First-principles data

[r2SCAN meta-GGA] Al₃ThLa (#63) (remark: the magnetic order is undecided): max. atomic moment = 0.18 μB, μ_0M_s = 0.05 T, magnitude of the spin polarisation P at the Fermi energy = 16 %, energy change from FM to the most stable non-FM ordering = 1 meV per magnetic atom
[r2SCAN meta-GGA] LaHfTa5Mo3 (Cmcm), (010) surface: work function Φ = 2.97 eV
[r2SCAN+rVV10] AlLi₃Te₃ (#1): cell volume per atom = 26.2 Å³ per atom
[HSE06 with PBE spin-orbit shift and PBE potential alignment] MgCdSeTe on In2AsSb at +0% strain, anion first (remark: positive if it keeps its carrier in the second material): valence-band offset ΔEv = 0.797 eV, ΔEc = 1.12 eV
[HSE06 hybrid DFT] TlSbO₃ (#163): calculated band gap = 3.21 eV
[DFT (PBE)] InAg₂Sc (100) (#225): surface energy γ = 1.14 J m-2
[r2SCAN meta-GGA] GaLi₃Cs₂O₄ (#72): cell volume per atom = 14.9 Å³ per atom
[VASP (PBEsol)] doped diamond (C) sample (dopant B, dopant density 10^19/cm³, growth temp. 1300 °C) (remark: in holes, at the solubility limit): base-10 logarithm of the doping limit per cm³ = 19.02
[VASP (PBEsol with hybrid band edges)] niobium-doped WS₂ with a dopant concentration of 10^20 cm⁻³, grown at 900 °C and anion share 0.8 (remark: an upper limit): log₁₀(compensating charge density/cm⁻³) = 12
[VASP (PBE)] dilute solid solution of hafnium in rhodium held at 150 °C and +0.3 GPa (remark: positive pressure is hydrostatic tension): vacancy–solute binding energy = 0.0640 eV, exchange barrier = 0.953 eV, relaxation volume of the impurity atom = 5.49 Å³, solute diffusion coefficient as log₁₀ D (D in cm²/s) = -37.36
[DFT (PBE)] IrCa₃ (#221): ΔEf = 0.04 eV/atom
[r2SCAN meta-GGA] ReSiB2P3 (P63mc), (10-13) surface (remark: may be polar): surface energy γ = 2.23 J m-2
[RPBE] SnNi₂Hf₂ (101) (#136): DFT-RPBE adsorption energy E_ads of Cl = -1.86 eV, RPBE adsorption energy of OH = -1.35 eV, E_ads(Cl) − E_ads(OH) (RPBE) = -0.50 eV
[r2SCAN meta-GGA] LiMgPtSn (F-43m), (331) surface: surface energy γ = 0.95 J m-2
[rev-vdW-DF2] Pb6SiI14 (R-3): net spin moment = 0.00 μB per atom
[DFT (PBEsol)] RhLa (#194): ΔEf = -0.69 eV/atom; vs expt.: RhLa (Cmcm): formation enthalpy -113 kJ/mol, or -0.584 eV/atom (298 K, high temperature calorimetry)